DFT results

* titanium monosilicide (TiSi), thin (001)-oriented layer, around 10 angstroms thick, outermost silicon swapped out for aluminum: GGA-PBE net magnetic moment μ 0.2 μ_B/atom
* Au₄MnSc(010) surface (space group C2/m), 3.6-Å-thick slab: DFT-LDA net magnetic moment μ 0.8 μ_B/atom
* Al₂Sc₂GaInN₆ (space group Cm): GGA-PBEsol (remark: doubtful: the cell and its end members may not have kept one structure) ΔH_mix relative to InGaAl₄N₆ (Cm) and InGaSc₄N₆ (Cm) 60.06 meV per atom
* molybdenum diarsenide (MoAs₂) (space group I4/mmm), (100) facet, 8.4-Å-thick slab: DFT-LDA workfunction 4.7 eV
* ramsdellite manganese dioxide(100) surface, 18.1-Å-thick slab: PBE+U (remark: not the ground state) workfunction 7.1 eV; vs expt.: MnO2 (β, P42/mnm): work function 5.38 eV (pyrolytic, n-type, high vacuum after heat treatment)
* ZrW2TiC4 (space group C2/m): PET-OMAD-S (machine-learned potential) isotropic shear modulus μ (Hill approximation) 177.7 GPa, VRH Young's modulus 441.0 GPa, Poisson's ratio (Voigt–Reuss–Hill average) 0.241, longitudinal sound speed in the polycrystalline material 6.951 km/s, transverse sound velocity v_t of the polycrystalline aggregate 4.061 km/s, Θ_D (elastic) 608.7 K
* ordered W₀.₂₅Mo₀.₇₅Se₀.₂₅Te₁.₇₅ (space group P3m1): HSE calculated largest energy gap near the Fermi level 0.964 eV, calculated gap between the highest occupied and lowest unoccupied levels 0.964 eV
* MoNbAs₂(100) surface (space group Imm2), 8.3-Å-thick slab: r²SCAN workfunction 4.4 eV
* Ta2GaC MAX phase (space group P63/mmc), N substituting for C, 1 in 8: GGA-PBEsol (remark: doubtful) energy of substitution -0.6 eV
* CoFeB₂ (space group P2₁/m): PET-OMat-S (machine-learned potential) bulk modulus B 280 GPa
* gallium nitride (GaN), (101̄0) facet, 5.5-Å-thick slab: PBE0@PBE ionization potential (IP) 7.0 eV; vs expt.: GaN (P63mc): ionisation energy 7.5 eV (p-type; sum of electron affinity and band gap)
* RuCoNiAl6 (space group P3m1), (11-20) surface, 8.1 Å film: GGA-PBEsol workfunction 4.5 eV
* Ti₂ZrMo₂N₅ (space group C2/m): PET-OMAD-S (machine-learned potential) mean atomic volume 10 Å^3/atom
* rhombohedral AlBiO₃(112̄0) surface, 5.4-Å-thick slab: GGA-PBE surface formation energy 0.7 J m-2
* Zn₃Eu(110) surface (space group Fm3̄m), 4.7-Å-thick slab: GGA-PBEsol maximum atom-resolved spin moment 6.666 μ_B
* Co₃Ti₃SiGe₂ (space group P6̄): PET-OMat-S (machine-learned potential) isotropic shear modulus μ (Hill approximation) 80.13 GPa, VRH Young's modulus 207.4 GPa, highest phonon frequency at q = 0 for the cell used in the calculation 404.9 cm-1, Poisson's ratio (Voigt–Reuss–Hill average) 0.294, longitudinal sound speed in the polycrystalline material 6.387 km/s, transverse sound velocity v_t of the polycrystalline aggregate 3.449 km/s